DFT results

We ran r²SCAN, of the electrons alone, at long wavelengths on half-Heusler HfIrSb and found that its refractive index is 3.764 and its birefringence is 0.000.
We ran r²SCAN, of the electrons alone, at long wavelengths on HgIn2O4 (Fd-3m) and found that its refractive index is 2.363 and its birefringence is 0.000.
We ran PBEsol, of the electrons alone, at long wavelengths on As3Li7Na2 (I4/mmm) and found that its refractive index is 2.854 and its birefringence is 0.006.
When K2LiGaF6 (P4/mmm) is calculated with r²SCAN, of the electrons alone, at long wavelengths, the refractive index is 1.450 and the birefringence is 0.000.
We ran r²SCAN, of the electrons alone, at long wavelengths on O10Si3SrY2 (P4/mmm) and found that its refractive index is 1.909 and its birefringence is 0.040.
We ran r²SCAN, of the electrons alone, at long wavelengths on AgC4N3 (Ima2) and found that its refractive index is 1.774 and its birefringence is 0.274.
When Cl8Mg3Na2 (R-3m) is calculated with r²SCAN, of the electrons alone, at long wavelengths, the refractive index is 1.594 and the birefringence is 0.039.
When BiO4Pa (Pnna) is calculated with r²SCAN, of the electrons alone, at long wavelengths, the refractive index is 2.175 and the birefringence is 0.095.
We ran r²SCAN, of the electrons alone, at long wavelengths on La2O7Sc2Sr (I4/mmm) and found that its refractive index is 2.090 and its birefringence is 0.023.
We ran r²SCAN, of the electrons alone on KLiSe2Zn (I-4m2) and found that its refractive index is 2.156.
We ran r²SCAN, of the electrons alone, at long wavelengths on Mg2O12Re2W (P2_1/c) and found that its refractive index is 1.615 and its birefringence is 0.013.
We ran r²SCAN, of the electrons alone, at long wavelengths on ZnAu(CN)3 (Ima2) and found that its refractive index is 1.538 and its birefringence is 0.213.
In the lab, Al2CaO4 (P21/c) shows a refractive index of 1.643 (at 589 nm, single value) and a size of the birefringence of 0.02 (single crystal, at 589 nm). When dmitryivanovite (Al2CaO4) is calculated with HSE06, of the electrons alone, at long wavelengths, the refractive index is 1.646 and the birefringence is 0.025.
We ran r²SCAN, of the electrons alone on AgTaWO6 (Imm2) and found that its refractive index is 2.221 and its birefringence is 0.077.
We ran r²SCAN, of the electrons alone, at long wavelengths on Li2SiN2 (I-42d) and found that its refractive index is 1.994 and its birefringence is 0.040.
We ran r²SCAN, of the electrons alone, at long wavelengths on NaMnO4 (I41/a) and found that its refractive index is 1.816 and its birefringence is 0.069.
We ran r²SCAN, of the electrons alone, at long wavelengths on K2S2Te (Imm2) and found that its refractive index is 2.250 and its birefringence is 0.816.
We ran r²SCAN, of the electrons alone, at long wavelengths on La2N6SrTa2 (I4/mmm) and found that its refractive index is 3.025 and its birefringence is 0.530.
We ran r²SCAN, of the electrons alone, at long wavelengths on hexagonal LiBH4 (P63mc) and found that its refractive index is 1.536 and its birefringence is 0.033.
When F6NiRb2 (Fm-3m) is calculated with r²SCAN, of the electrons alone, at long wavelengths, the refractive index is 1.498 and the birefringence is 0.000.
When BN2Na3 (Immm) is calculated with r²SCAN, of the electrons alone, at long wavelengths, the refractive index is 1.784 and the birefringence is 0.150.
When BiO5PbV (C2/m) is calculated with r²SCAN, of the electrons alone, at long wavelengths, the refractive index is 2.278 and the birefringence is 0.121.
When KO2Y (R-3m) is calculated with r²SCAN, of the electrons alone, at long wavelengths, the refractive index is 1.827 and the birefringence is 0.135.
We ran r²SCAN, of the electrons alone, at long wavelengths on wolframite-type ScTaO4 (P2/c) and found that its refractive index is 2.159 and its birefringence is 0.099.